{"compound": "a free-standing (001) film of 7 cation layers cut from monoclinic (P21/c) ZrO2", "system": "bare", "method": "r2SCAN+rVV10", "remark": "this method missed its lab check", "deviation of the cation interplanar spacing d_1,2 from its bulk value (planes indexed from the surface, averaged over the two film surfaces) [%]": 1.7, "deviation of the cation interplanar spacing d_2,3 from its bulk value (planes indexed from the surface, averaged over the two film surfaces) [%]": 1.4, "deviation of the cation interplanar spacing d_3,4 from its bulk value (planes indexed from the surface, averaged over the two film surfaces) [%]": 1.0}
{"compound": "cubic molybdenum (Mo)", "space_group": "Im-3m", "system": "freestanding NW (wire axis ∥ [110], D = 1.27 nm), 36 atoms/cell", "method": "PBEsol on rescaled r2SCAN geometries", "remark": "this method missed its lab check on elements' work functions", "Φ [eV]": 3.97}